Relaxed structures from a DFT study of the gas-phase oxidative addition WCp2 + H2S → WHCp2(SH)

They can include metastable forms and fragments. Learned potentials proposed many of the starting structures.

A free molecule (10 C, 12 H, 1 S and 1 W atoms, singlet), relaxed in ωB97X-D3(BJ):
24
pbc="F F F"
W -0.148 -0.181 -0.091
C 1.456 -1.572 -1.144
H 1.158 -2.313 -1.88
C 1.539 -1.796 0.244
H 1.359 -2.745 0.747
C 1.864 -0.559 0.882
H 2.052 -0.419 1.945
C 2 0.423 -0.154
H 2.335 1.447 -0.016
C 1.71 -0.197 -1.421
H 1.777 0.256 -2.408
C -0.292 1.964 0.508
H 0.556 2.642 0.504
C -1.219 1.778 -0.579
H -1.208 2.274 -1.546
C -2.246 0.92 -0.086
H -3.079 0.543 -0.672
C -1.953 0.548 1.241
H -2.544 -0.125 1.857
C -0.728 1.178 1.626
H -0.268 1.13 2.611
H -0.741 -1.46 0.844
S -1.432 -1.345 -1.839
H -1.948 -2.391 -1.175
